PdKCsGe2 (P-6m2), biaxially strained by +1% in the (10-10) plane by r²SCAN (remark: without LO-TO splitting) -> highest-frequency Γ mode without LO–TO splitting 382 cm⁻¹
BiCuAg (I4mm) by r²SCAN (remark: doubtful: differences from other cells or methods may come from unequal k-meshes, smearings or other settings; without LO-TO splitting) -> highest-frequency Γ mode without LO–TO splitting 137 cm⁻¹
Nb2CuSn (P4/mmm) by HSE06 (remark: without LO-TO splitting) -> highest-frequency Γ mode without LO–TO splitting 254 cm⁻¹
Ag2HgSiSeTe3 (Cm) by HSEsol+SOC (remark: without LO-TO splitting) -> highest-frequency Γ mode without LO–TO splitting 398 cm⁻¹
ordered Sr0.5Ca0.5Rh2Sn2 (Cmmm), uniaxial strain ε = +3% along [001] by PET-OMAD-S (machine-learned potential) (remark: without LO-TO splitting) -> highest-frequency Γ mode without LO–TO splitting 229 cm⁻¹
AuBi (Cmcm) by vdW-DF (remark: without LO-TO splitting) -> highest-frequency Γ mode without LO–TO splitting 138 cm⁻¹
NbFr2SeCl5 (I4mm) by PET-MAD-S 1.6 (machine-learned potential) (remark: without LO-TO splitting) -> highest-frequency Γ mode without LO–TO splitting 342 cm⁻¹
AuPt2Mg3 (P4/mmm), biaxially strained by +1.5% in the (110) plane by HSE06 (remark: without LO-TO splitting) -> highest-frequency Γ mode without LO–TO splitting 310 cm⁻¹
As4Se5 (P2_1/m) by rVV10 (remark: without LO-TO splitting) -> highest-frequency Γ mode without LO–TO splitting 229 cm⁻¹
TiCu2Al (P4/mmm) by PBEsol (remark: without LO-TO splitting) -> highest-frequency Γ mode without LO–TO splitting 329 cm⁻¹
ScGe2 (Cmcm), +3.6% uniaxial deformation along [001], cell otherwise fixed by PET-OMAD-S (machine-learned potential) (remark: without LO-TO splitting) -> highest-frequency Γ mode without LO–TO splitting 250 cm⁻¹
W2Co (Fmmm) by PET-OMAD-S (machine-learned potential) (remark: without LO-TO splitting) -> highest-frequency Γ mode without LO–TO splitting 252 cm⁻¹
InTlK2Cl8 (I-4), P = 2 GPa by r²SCAN (remark: without LO-TO splitting) -> highest-frequency Γ mode without LO–TO splitting 326 cm⁻¹
K4SiCN4 (C2/m) by PBEsol (remark: without LO-TO splitting) -> highest-frequency Γ mode without LO–TO splitting 1943 cm⁻¹
ZnCuTiMg (F-43m) by HISS (remark: without LO-TO splitting) -> highest-frequency Γ mode without LO–TO splitting 292 cm⁻¹
TiVGe4 (C2/m) by PBEsol (remark: without LO-TO splitting) -> highest-frequency Γ mode without LO–TO splitting 263 cm⁻¹
FeN4 (P-1), biaxially strained by -3% in the (001) plane by PBEsol (remark: without LO-TO splitting) -> highest-frequency Γ mode without LO–TO splitting 1261 cm⁻¹
stannite-type HgCu2SiTe4 by PET-OMat-S (machine-learned potential) (remark: without LO-TO splitting) -> highest-frequency Γ mode without LO–TO splitting 334 cm⁻¹
ordered Mg0.25Cd0.25Hg0.5Se (Cm) by MACE-MPA-0 (machine-learned potential) (remark: without LO-TO splitting) -> highest-frequency Γ mode without LO–TO splitting 248 cm⁻¹
RbF2 (I4/mmm) by SevenNet-l3i5 (machine-learned potential) (remark: without LO-TO splitting) -> highest-frequency Γ mode without LO–TO splitting 428 cm⁻¹
Ca3GeO5 (P-43m) by PBEsol (remark: without LO-TO splitting) -> highest-frequency Γ mode without LO–TO splitting 754 cm⁻¹
GaInS2Se (Cmc2_1) by r2SCAN+D3(BJ) (remark: without LO-TO splitting) -> highest-frequency Γ mode without LO–TO splitting 387 cm⁻¹
NbRh3Al2 (P4/mmm) by PBEsol (remark: without LO-TO splitting) -> highest-frequency Γ mode without LO–TO splitting 376 cm⁻¹
AgCu5 (P4/mmm) by HSE06 (remark: without LO-TO splitting) -> highest-frequency Γ mode without LO–TO splitting 226 cm⁻¹